DFT results

Formula, Case, Functional, Remark, Adsorbate-induced VL shift vs. the surface before adsorption [eV]
a-HfO2 (6.7 OH/nm²), "intact adsorbed SiH3(NMe2), coverage 0.84 per nm²", r2SCAN on r2SCAN+rVV10 geometries, "one small patch, and a learned potential made the glass", -0.23
"bare, unpassivated amorphous Al2O3", "intact adsorbed SiMe3(NMe2), coverage 0.90 per nm²", r2SCAN on r2SCAN+rVV10 geometries, "one small patch, and a learned potential made the glass; at best metastable, as a reacted form is lower", -1.37
hydroxylated (001) surface of anatase TiO2 with 4.7 terminal OH groups per nm², "reacted ZrCp(NMe2)3 (turned into C11H24N3Zr (with H from the slab, on O)), coverage 0.78 per nm²", r2SCAN on r2SCAN+rVV10 geometries, the real surface's full reconstruction is left out; other products may be lower, -0.66
clean Cu2O(111), "reacted 1,3-dimethylimidazol-2-ylidene (turned into C5H8N2O (with O from the slab, with no bond to the surface)), coverage 0.81 per nm²", r2SCAN on r2SCAN+rVV10 geometries, "another termination may be more stable; the surface is metastable, as it has a lower form; includes a rearrangement of the slab; other products may be lower", -1.37
"(0001) face of hexagonal-phase La2O3 after hydroxylation, with OH at an areal density of 10.0 nm⁻²", "intact adsorbed pyridine, coverage 0.83 per nm²", r2SCAN on r2SCAN+rVV10 geometries, "one of several forms of this termination; the surface is metastable, as it has a lower form", -0.30
α-cristobalite SiO2(101) surface with 4.9 single silanol groups per nm², "intact adsorbed RuCpEt(CO)2, coverage 0.61 per nm²", r2SCAN on r2SCAN+rVV10 geometries, -, -0.53
F/AlN(0001) at θ = 0.75 F per surface Al, "intact adsorbed AlMe2Cl, coverage 1.00 per nm²", r2SCAN on r2SCAN+rVV10 geometries, "the slab has an unscreened polarization field; at best metastable, as a reacted form is lower; a bond of the surface opens", 0.00
hydroxylated wurtzite ZnO(0001) with a bridging OH density of 5.6 × 10¹⁴ cm⁻², "reacted ZnEt2 (split into C2H5Zn (on O) and C2H5 (on Zn)), coverage 0.92 per nm²", r2SCAN on r2SCAN+rVV10 geometries, the slab has an unscreened polarization field; other products may be lower, 1.29
β-phase Si3N4(0001) with F and NH densities of 6.0 and 6.0 per nm², "reacted HfCp2Me2 (split into C11H13FHf (with F from the slab, with no bond to the surface) and CH3 (on Si)), coverage 0.67 per nm²", r2SCAN on r2SCAN+rVV10 geometries, other products may be lower, -0.71
"hydroxylated monoclinic ZrO2(-111), with 4.5 bridging OH per nm²", "reacted Ta(NMe2)5 (turned into C10H31N5Ta (with H from the slab, on O)), coverage 0.75 per nm²", r2SCAN on r2SCAN+rVV10 geometries, other products may be lower, -0.57
a-InGaZnO4 (6.9 OH/nm²), "adsorbed product of the step O-SnBr3* + H2O → O-SnBr2(OH)* + HBr (earlier: SnBr4 binds at O-H and loses Br as HBr), coverage 0.86 per nm²", r2SCAN on r2SCAN+rVV10 geometries, "one small patch, and a learned potential made the glass; the surface is metastable, as it has a lower form; the product may have lower forms", 0.70